First-principles data

Within r²SCAN+rVV10, P63mc ZnS(0001)A on P-3m1 La2O3(0001) is found to have a work of separation of 1.03 J/m², a shortest distance across of 1.99 Å and an interface dipole of 1.76 eV.
Within r²SCAN+rVV10 with HSE06 band edges, hafnium disulfide (0001) on tin dioxide (100) is found to have a valence offset (film less substrate) of 1.94 eV and a conduction offset (film less substrate) of 0.933 eV.
a two-layer NiS₂ slab was studied in r²SCAN+rVV10 (remark: this method failed a lab check: work of separation), where its work of separation equals 0.445 J/m².
Within r²SCAN+rVV10, an Y₃Ge₅(001)/ruthenium(10-10) junction is found to have a work of separation of 3.88 J/m², a shortest distance across of 2.41 Å and a contact potential of -0.488 eV.
Within r²SCAN+rVV10, Fd-3m LaPt2(111) on Pa-3 MgSe2(100) is found to have a shortest distance across of 2.56 Å and an interface dipole of -0.796 eV.
Within DFT (r2SCAN), S₃Sr in Pc, monoclinic is found to have a density of 3.03 g/cm³, an energy above competing phases of 30 meV/atom and a cohesive energy of 3.87 eV/atom.
Within r²SCAN+rVV10, a zirconium disilicide (021)/yttrium orthosilicate (11-1) junction (remark: this method failed a lab check: work of separation) is found to have a work of separation of 0.988 J/m².
Within r²SCAN+rVV10 with HSE06 band edges, magnesium silicon arsenide (110) contacted by Ni₃Sn₄(100) (remark: this method failed a lab check: a barrier's change between two metals on one substrate) is found to have an electron barrier of 0.951 eV and a hole barrier of 0.806 eV.
a-Hf₀.₈Ba₀.₂O₁.₁N₀.₄₇ deposited on gallium nitride was studied in r²SCAN with hybrid band edges (remark: a learned potential made the glass), where its hole barrier equals -0.259 eV.
Within r²SCAN+rVV10 with HSE06 band edges, copper germanium sulfide (010) on titanium nickel tin (110), lattice match 2 is found to have a valence offset (film less substrate) of -0.250 eV and a conduction offset (film less substrate) of 0.385 eV.
the 2D heterostructure SrFI/cadmium iodide was studied in r²SCAN+rVV10, where its binding energy equals 8.64 meV/Å², its spacing equals 3.85 Å and its interface dipole equals -0.0102 eV.
Within r²SCAN+rVV10, a two-layer MnGeTe₃ slab (remark: this method failed a lab check: work of separation) is found to have a work of separation of 0.329 J/m².